{"compound": "Pd2AgSn", "space_group": "P4/mmm", "method": "PET-OMat-S (machine-learned potential)", "remark": "without LO-TO splitting", "maximum zone-center phonon frequency (no LO-TO splitting) [cm⁻¹]": 171}
{"compound": "V2Ta2NiCo6", "space_group": "#156", "system": "-3% biaxial strain in the (0001) plane", "method": "PBEsol", "DOS within ~0.4 eV of E_F [states/eV per atom]": 0.834, "strain energy [meV/atom]": 34.03, "mean in-plane normal stress in the tension-positive convention [GPa]": -15.54}
{"compound": "NbNO2F6", "space_group": "C2/m", "system": "at 1 GPa", "method": "r²SCAN+rVV10", "calculated minimum direct band gap [eV]": 4.291}
{"compound": "CsScS2", "space_group": "R-3m", "method": "WC", "harmonic average of the effective mass of holes over crystal directions [m_0]": 0.498}
{"compound": "V4ZrHf", "space_group": "#8", "system": "on the lattice of ZrTaV4", "method": "PBEsol", "DOS within ~0.4 eV of E_F [states/eV per atom]": 1.675}
{"compound": "MgPb4SeTe4", "space_group": "#139", "system": "on the lattice of Pb4CdSeTe4", "method": "B3LYP", "energy at which optical absorption first reaches 10 per micrometre [eV]": 2.144, "reflectance R at λ = 589 nm [%]": 48.37, "index of refraction at 589 nm": 5.546, "optical extinction coefficient at a wavelength of 589 nm": 0.346, "index of refraction at 193 nm": 1.169, "optical extinction coefficient at a wavelength of 193 nm": 1.546}
{"compound": "ZrSSe", "space_group": "#186", "system": "on the lattice of SnSSe", "method": "LDA+SOC", "conduction-band effective mass [m_0]": 0.66}
{"compound": "NiAs-type palladium monotelluride", "method": "HSE06", "E_form [eV per atom]": -0.48, "measured": "formation enthalpy = -9 kcal/mol (298 K)"}
{"compound": "Co6TaZrSc4", "space_group": "#139", "method": "PBEsol+DMFT", "largest local d moment surviving at long times in the paramagnet [μB]": 0.410, "max. instantaneous d moment [μB]": 1.473, "quasiparticle mass enhancement": 1.663}
{"compound": "In2Bi2Se3Te3", "space_group": "#160", "method": "r²SCAN+rVV10", "E_form [eV per atom]": -0.41}
{"compound": "TaCaNO2", "space_group": "#140", "method": "WC", "calculated minimum direct band gap [eV]": 1.305, "measured": "TaCaNO2 (Pnma): optical gap = 2.4 eV (powder, diffuse reflectance onset)"}
{"compound": "InTlTi6N2", "space_group": "#123", "method": "vdW-DF2", "reflectance R at λ = 589 nm [%]": 59.70, "index of refraction at 589 nm": 3.565, "optical extinction coefficient at a wavelength of 589 nm": 3.814, "index of refraction at 193 nm": 0.873, "optical extinction coefficient at a wavelength of 193 nm": 1.875}
{"compound": "C12H8N2O4", "space_group": "#2", "method": "HSE06+D3(BJ)", "calculated band gap [eV]": 3.35}
{"compound": "GaAu2Mg", "space_group": "#194", "system": "+1.5% biaxial strain in the (11-20) plane", "method": "r²SCAN+rVV10", "DOS within ~0.2 eV of E_F [states/eV per atom]": 0.206}
{"compound": "GeSi5", "space_group": "C222", "method": "PBEsol", "conduction-band effective mass [m_0]": 0.32}
{"compound": "n = 2 Ruddlesden–Popper Hf2Ba3S7", "method": "PBEsol", "E_form [eV per atom]": -1.96}
{"compound": "UMn2Ge2", "space_group": "I4/mmm", "method": "AM05", "DOS within ~0.2 eV of E_F [states/eV per atom]": 1.686, "spin polarization around the Fermi energy [%]": 61.17, "largest local magnetic moment (spin contribution) [μB]": 1.887}
{"compound": "NdRh6Ge4", "space_group": "P-6m2", "system": "at 12 GPa", "method": "PBEsol", "DOS within ~0.4 eV of E_F [states/eV per atom]": 0.386}
{"compound": "Sn4Ge3Si3", "space_group": "#44", "system": "-1.5% biaxial strain in the (001) plane", "method": "PBEsol", "cell volume per atom [A^3/atom]": 25.8}
{"compound": "Ni9Ir2Cr", "space_group": "#123", "system": "on the lattice of CrFe2Ni9", "method": "HSE06", "net magnetic moment μ [μB per atom]": 1.19}
{"compound": "Rh5CrV2", "space_group": "#8", "method": "r²SCAN", "remark": "doubtful", "E_form [eV per atom]": -0.30}
{"compound": "NbMoS4", "system": "sheet", "method": "r²SCAN", "unit cell dimension a [Å]": 3.278, "b lattice parameter [Å]": 5.689, "average nearest-neighbour interatomic distance [Å]": 2.425, "vertical height h between the lowest and highest atoms [Å]": 3.106, "min. S–1NN distance [Å]": 2.417, "distance from sulfur to the furthest atom in its first coordination sphere [Å]": 2.476}
{"compound": "Ni3PtSiGe", "space_group": "#187", "method": "PET-OMat-S (machine-learned potential)", "softest optical mode frequency at q = 0 (negative if unstable) [cm⁻¹]": -60.22}
{"compound": "In2Sc3N5", "space_group": "#71", "system": "+1.5% biaxial strain in the (100) plane", "method": "r²SCAN", "cell volume per atom [A^3/atom]": 12.2}